{"compound": "gas-phase reaction GaMe3(thf) → GaMe3 + THF", "system": "thf: tetrahydrofuran", "method": "ωB97M(2)//PBE0-D3(BJ)", "remark": "this method missed its lab check", "enthalpy of bond dissociation at 298 K [kJ mol⁻¹]": 62.5}
{"compound": "gas-phase reaction WF6(PMe3) → WF6 + PMe3", "method": "CCSD(T)//PBE0-D3(BJ)", "enthalpy of bond dissociation at 298 K [kJ mol⁻¹]": 51.1}
{"compound": "the gas-phase reaction Sn(nBu)Cl3 → SnCl3 + nBu", "method": "r2SCAN-D4//PBE0-D3(BJ)", "enthalpy of bond dissociation at 298 K [kJ mol⁻¹]": 247.3}
{"compound": "gas-phase reaction BiCl2(OtBu) → BiCl2 + OtBu", "method": "ωB97M-V//PBE0-D3(BJ)", "remark": "not checked against measurements", "enthalpy of bond dissociation at 298 K [kJ mol⁻¹]": 249.9, "ΔGr at 298 K and 1 bar [kJ mol⁻¹]": 196, "ΔGr at 500 K and 1 bar [kJ mol⁻¹]": 156, "ΔGr at 700 K and 1 bar [kJ mol⁻¹]": 118}
{"compound": "the gas-phase reaction BH2(NEtMe) → BH(NEtMe) + H", "method": "ωB97M-V//PBE0-D3(BJ)", "remark": "not checked against measurements", "enthalpy of bond dissociation at 298 K [kJ mol⁻¹]": 449.8, "ΔGr at 298 K and 1 bar [kJ mol⁻¹]": 414, "ΔGr at 500 K and 1 bar [kJ mol⁻¹]": 389, "ΔGr at 700 K and 1 bar [kJ mol⁻¹]": 363}
{"compound": "gas-phase reaction Rh(iPr-amd)(C2H4)2 → Rh(C2H4)2 + iPr-amd", "system": "iPr-amd: N,N'-diisopropylacetamidinato", "method": "r2SCAN-D4//PBE0-D3(BJ)", "remark": "not checked against measurements", "enthalpy of bond dissociation at 298 K [kJ mol⁻¹]": 309.5}
{"compound": "the gas-phase reaction GaH3(NCMe) → GaH3 + MeCN", "system": "NCMe: acetonitrile", "method": "r2SCAN-D4//PBE0-D3(BJ)", "remark": "this method missed its lab check", "enthalpy of bond dissociation at 298 K [kJ mol⁻¹]": 63.2}
{"compound": "the gas-phase reaction BCl3(thf) → BCl3 + THF", "system": "thf: tetrahydrofuran", "method": "ωB97M-V//PBE0-D3(BJ)", "remark": "this method missed its lab check", "enthalpy of bond dissociation at 298 K [kJ mol⁻¹]": 76.8, "ΔGr at 298 K and 1 bar [kJ mol⁻¹]": 25, "ΔGr at 500 K and 1 bar [kJ mol⁻¹]": -10, "ΔGr at 700 K and 1 bar [kJ mol⁻¹]": -44}
{"compound": "gas-phase reaction TeH(iPr) → TeH + iPr", "method": "ωB97M-V//PBE0-D3(BJ)", "remark": "spin-orbit coupling is treated only roughly", "enthalpy of bond dissociation at 298 K [kJ mol⁻¹]": 198.2, "ΔGr at 298 K and 1 bar [kJ mol⁻¹]": 152, "ΔGr at 500 K and 1 bar [kJ mol⁻¹]": 120, "ΔGr at 700 K and 1 bar [kJ mol⁻¹]": 90}
{"compound": "gas-phase reaction WO(OH)4 → WO(OH)3 + OH", "method": "ωB97M-V//PBE0-D3(BJ)", "remark": "not checked against measurements", "enthalpy of bond dissociation at 298 K [kJ mol⁻¹]": 384.2, "ΔGr at 298 K and 1 bar [kJ mol⁻¹]": 336, "ΔGr at 500 K and 1 bar [kJ mol⁻¹]": 303, "ΔGr at 700 K and 1 bar [kJ mol⁻¹]": 271}
{"compound": "gas-phase reaction InF3(C2H4) → InF3 + C2H4", "method": "CCSD(T)//PBE0-D3(BJ)", "enthalpy of bond dissociation at 298 K [kJ mol⁻¹]": 71.2}
{"compound": "the gas-phase reaction TeMe(NH2) → TeMe + NH2", "method": "CCSD(T)//PBE0-D3(BJ)", "remark": "not checked against measurements; spin-orbit coupling is treated only roughly", "enthalpy of bond dissociation at 298 K [kJ mol⁻¹]": 216.4}
{"compound": "the gas-phase reaction Ti(OMe)4(CO) → Ti(OMe)4 + CO", "method": "ωB97M(2)//PBE0-D3(BJ)", "remark": "not checked against measurements; a ligand is only loosely held", "enthalpy of bond dissociation at 298 K [kJ mol⁻¹]": 5.7}
{"compound": "gas-phase reaction Sn(NEtMe)2 → Sn(NEtMe) + NEtMe", "method": "r2SCAN-D4//PBE0-D3(BJ)", "remark": "not checked against measurements", "enthalpy of bond dissociation at 298 K [kJ mol⁻¹]": 230.0}
{"compound": "gas-phase reaction SeMePh → SeMe + Ph", "method": "ωB97M(2)//PBE0-D3(BJ)", "remark": "not checked against measurements", "enthalpy of bond dissociation at 298 K [kJ mol⁻¹]": 318.3}
{"compound": "the gas-phase reaction ZrH2 → ZrH + H", "method": "CCSD(T)//PBE0-D3(BJ)", "remark": "not checked against measurements; a ground state's spin is unsure; spin-orbit coupling is treated only roughly", "enthalpy of bond dissociation at 298 K [kJ mol⁻¹]": 304.7}
{"compound": "gas-phase reaction ReO3(NEtMe) → ReO3 + NEtMe", "method": "CCSD(T)//PBE0-D3(BJ)", "remark": "not checked against measurements", "enthalpy of bond dissociation at 298 K [kJ mol⁻¹]": 355.3}
{"compound": "gas-phase reaction MgCl(OH) → MgCl + OH", "method": "CCSD(T)//PBE0-D3(BJ)", "remark": "not checked against measurements", "enthalpy of bond dissociation at 298 K [kJ mol⁻¹]": 453.1}
{"compound": "the gas-phase reaction In(tBu)Cl2 → InCl2 + tBu", "method": "ωB97M(2)//PBE0-D3(BJ)", "remark": "not checked against measurements", "enthalpy of bond dissociation at 298 K [kJ mol⁻¹]": 227.5}
{"compound": "gas-phase reaction ZrCl3(NCO) → ZrCl3 + NCO", "method": "ωB97M(2)//PBE0-D3(BJ)", "remark": "not checked against measurements", "enthalpy of bond dissociation at 298 K [kJ mol⁻¹]": 488.6}
{"compound": "gas-phase reaction As(CF3)Cl2 → AsCl2 + CF3", "method": "PBE0-D3(BJ)", "enthalpy of bond dissociation at 298 K [kJ mol⁻¹]": 221.8, "molar reaction entropy Δ_rS_m at 298 K and 1 bar [J/(mol K)]": 180}
{"compound": "the gas-phase reaction AlMe2(OtBu) → AlMe2 + OtBu", "method": "ωB97M-V//PBE0-D3(BJ)", "remark": "not checked against measurements", "enthalpy of bond dissociation at 298 K [kJ mol⁻¹]": 499.8, "ΔGr at 298 K and 1 bar [kJ mol⁻¹]": 448, "ΔGr at 500 K and 1 bar [kJ mol⁻¹]": 411, "ΔGr at 700 K and 1 bar [kJ mol⁻¹]": 373}
{"compound": "gas-phase reaction Co(CO)2(NO)(OH2) → Co(CO)(NO)(OH2) + CO", "method": "PBE0-D3(BJ)", "remark": "this method missed its lab check; the functionals disagree widely", "enthalpy of bond dissociation at 298 K [kJ mol⁻¹]": 120.8, "molar reaction entropy Δ_rS_m at 298 K and 1 bar [J/(mol K)]": 153}
{"compound": "gas-phase reaction BiH2(NHMe) → BiH2 + NHMe", "method": "PBE0-D3(BJ)", "remark": "not checked against measurements", "enthalpy of bond dissociation at 298 K [kJ mol⁻¹]": 180.8, "molar reaction entropy Δ_rS_m at 298 K and 1 bar [J/(mol K)]": 162}
{"compound": "gas-phase reaction AuCl(NCMe) → AuCl + MeCN", "system": "NCMe: acetonitrile", "method": "r2SCAN-D4//PBE0-D3(BJ)", "remark": "this method missed its lab check", "enthalpy of bond dissociation at 298 K [kJ mol⁻¹]": 197.3}
{"compound": "gas-phase reaction Zr(NMe2)4(py) → Zr(NMe2)4 + pyridine", "system": "py: pyridine", "method": "ωB97M(2)//PBE0-D3(BJ)", "remark": "not checked against measurements", "enthalpy of bond dissociation at 298 K [kJ mol⁻¹]": 60.5}
{"compound": "gas-phase reaction TiF3(OH) → TiF3 + OH", "method": "ωB97M-V//PBE0-D3(BJ)", "remark": "not checked against measurements", "enthalpy of bond dissociation at 298 K [kJ mol⁻¹]": 431.7, "ΔGr at 298 K and 1 bar [kJ mol⁻¹]": 390, "ΔGr at 500 K and 1 bar [kJ mol⁻¹]": 362, "ΔGr at 700 K and 1 bar [kJ mol⁻¹]": 334}
{"compound": "the gas-phase reaction TiCpEt3 → TiCpEt2 + Et", "method": "ωB97M-V//PBE0-D3(BJ)", "enthalpy of bond dissociation at 298 K [kJ mol⁻¹]": 202.5, "ΔGr at 298 K and 1 bar [kJ mol⁻¹]": 147, "ΔGr at 500 K and 1 bar [kJ mol⁻¹]": 108, "ΔGr at 700 K and 1 bar [kJ mol⁻¹]": 70}
{"compound": "gas-phase reaction SiF4 → SiF3 + F", "method": "PBE0-D3(BJ)", "enthalpy of bond dissociation at 298 K [kJ mol⁻¹]": 654.2, "molar reaction entropy Δ_rS_m at 298 K and 1 bar [J/(mol K)]": 158}
{"compound": "the gas-phase reaction CHCl3 → CCl3 + H", "method": "CCSD(T)//PBE0-D3(BJ)", "enthalpy of bond dissociation at 298 K [kJ mol⁻¹]": 391.7}
{"compound": "gas-phase reaction BiH2(OMe) → BiH2 + OMe", "method": "ωB97M-V//PBE0-D3(BJ)", "remark": "not checked against measurements", "enthalpy of bond dissociation at 298 K [kJ mol⁻¹]": 222.6, "ΔGr at 298 K and 1 bar [kJ mol⁻¹]": 176, "ΔGr at 500 K and 1 bar [kJ mol⁻¹]": 144, "ΔGr at 700 K and 1 bar [kJ mol⁻¹]": 112}
{"compound": "the gas-phase reaction Ru(dmbd)(CO)3 → Ru(CO)3 + dmbd", "system": "dmbd: 2,3-dimethylbutadiene", "method": "ωB97M(2)//PBE0-D3(BJ)", "remark": "not checked against measurements", "enthalpy of bond dissociation at 298 K [kJ mol⁻¹]": 311.2}